clean aluminum (111) surface, ordered monolayer of the alkyne C12H5F17 (R-C≡CH → RCC* + ½ H2, R = 1H,1H,2H,2H-perfluorodecyl), grafting density 3.63 molecules/nm², 1 per simulation cell by r²SCAN+rVV10 on rev-vdW-DF2 geometries (remark: not checked against measurements) -> bare-substrate work function 4.17 eV